dangling bond on a Ga atom bonded to three N, with S added, near the interface of Si3N4 on the polar orientations of GaN, 0.6 Å deep in GaN, interface 1, Ga-face (0001) GaN/Si3N4 by HISS (remark: one site in one model; the site was built around H, so may be tight; a lower structure may be missing; the passivant also bonds to other atoms; its rebonding leaves an atom further out short of a bond; not checked against measurements) => Eb(S) at constant q = +1 (vs. free S atom, Eb > 0 means bound) 2.09 eV, energy released on binding a free S atom with the Fermi level in the middle of the GaN band gap 2.09 eV
S-decorated O vacancy near the interface of amorphous HfO2 on amorphous In2O3, distance from interface 1 into the amorphous In2O3: 6.5 Å by DFT (r2SCAN) (remark: one site in one model; not checked against measurements) => Eb(S) at constant q = 0 (vs. free S atom, Eb > 0 means bound) 4.89 eV
a Si dangling bond (backed by three Si) with added S near the interface of SiO2 on Si0.75Ge0.25(001) strained to Si, 0.8 Å into the Si0.75Ge0.25 from interface 2 by HISS (remark: one site in one model; the site was built around H, so may be tight; a lower structure may be missing; the passivant also bonds to other atoms; its depth differs with its charge; not checked against measurements) => Eb(S) at constant q = -1 (vs. free S atom, Eb > 0 means bound) 3.24 eV